Calculated properties

According to r2SCAN, half-Heusler PtMgSb has a phonon-limited resistivity at 300 K along the best direction in r2SCAN of 11.71 μΩ cm, a ratio of the highest to the lowest resistivity by direction in r2SCAN of 1.00, a phonon-limited resistivity at 77 K by Ziman's formula in r2SCAN of 2.15 μΩ cm, a rise of the phonon-limited resistivity with temperature at 300 K in r2SCAN of 0.353 % per K, a Drude lifetime of the electrons at 300 K in r2SCAN of 10.6 fs and a plasma energy in r2SCAN of 6.28 eV. According to r2SCAN, the (20-1) surface of monoclinic rubidium molybdate has a surface energy of 0.22 J/m2. At the r²SCAN+rVV10 level, the (010) surface of ZnPrCsSeS2 (space group No. 63) (remark: may be polar) shows a surface energy of 0.83 J/m2. At the r2SCAN level, LiBaF3 (space group Pm-3m) shows a net magnetic moment of 0.00 μB/atom. According to HSE06, Ag8SF6 (space group No. 148) has a computed least direct gap of 1.28 eV and a computed band gap with spin-orbit coupling of 1.08 eV. According to HSE06, GaPtS (space group No. 14) has a density of 9.51 g/cm³ and an energy above competing phases of 188 meV/atom. According to HSE06, SnIn2CdO6 (space group No. 146) has a net magnetic moment of 0.00 μB/atom. At the HSE06 level, Mg6SeS5 (space group C2/m) shows a computed least direct gap of 3.62 eV and a computed band gap with spin-orbit coupling of 3.47 eV. At the r2SCAN level, BaCaHg4 (space group P6/mmm) shows a formation energy of -0.56 eV/atom. According to r2SCAN, TaMg3O2N2 (space group No. 123) has a contrast of the reflectance between polarisations at 633 nm of 72 points, a mean ε2 of the transitions between bands from 800 to 2500 nm of 1.0, a mean absorption of a small sphere in water from 700 to 1350 nm of 33.7 μm² per μm³ and a mean absorption of a small sphere in water from 400 to 700 nm of 18.8 μm² per μm³. According to Boltzmann equation in the hybrid HSE06, K2NaP (space group R3m) (temperature: 300) has a mean width of the phonons, as a share of their frequency, at 300 K by the Boltzmann equation in HSE06 of 8.27 %. At the r2SCAN level, kolymite (Hg6Cu7) shows a bulk modulus of 81 GPa. According to r2SCAN, AlBe2LiS4 (space group No. 7) has a net magnetic moment of 0.00 μB/atom. At the r2SCAN level, MoTiLi2O6 (space group No. 146) shows a volume of 10.0 Å³/atom. At the r2SCAN level, Sn3Ir4Ta4Sb (space group No. 215) shows a density of 13.76 g/cm³, a cohesive energy of 6.60 eV/atom and a states at Fermi level of 0.558 per eV per atom. At the r2SCAN level, the (011) surface of ZnK4SeS2 (space group No. 2) shows a surface energy of 0.28 J/m2.